amorphous SiO2 surface with 4.1 OH groups per square nanometer, reaction O-H* + O-P(NMe2)2* → (O)2P(NMe2)* + HNMe2 (later ligand exchange; following O-H* + P(NMe2)3 → O-P(NMe2)2* + HNMe2; the grafted P is bonded to one O of the surface), 1.45 nm² cell; transition-state theory on HSE06-D3(BJ)//r2SCAN+rVV10 with a CCSD(T) cluster correction (remark: r2SCAN+rVV10 missed its lab check on barriers; a lower path may exist; one patch of a glass that a learned potential made); log₁₀ k at 100 °C (barrier crossing, k in s⁻¹): -5.3; log₁₀ k at 200 °C (barrier crossing, k in s⁻¹): -1.2; log₁₀ k at 300 °C (barrier crossing, k in s⁻¹): 1.4; log₁₀ k at 400 °C (barrier crossing, k in s⁻¹): 3.3